compound; space group; case; functional; isotropic average of the lattice thermal conductivity tensor at 500 K (Boltzmann transport, r2SCAN meta-GGA) [W/m·K]; r2SCAN BTE phonon thermal conductivity κ_ph in the direction of poorest heat conduction at 500 K [W/m·K]; ratio of maximum to minimum directional lattice thermal conductivity at 500 K from the Boltzmann transport equation with the r2SCAN functional; mean ratio of phonon line width to phonon frequency at 500 K (DFT-BTE, r2SCAN) [%]; relative coherence contribution to the lattice thermal conductivity at 500 K (BTE, r2SCAN) [%]
aluminum monosulfide; R3m, no. 160; temperature: 500; Boltzmann equation in r2SCAN+D4; 22.13; 1.35; 24.17; 1.11; 0.31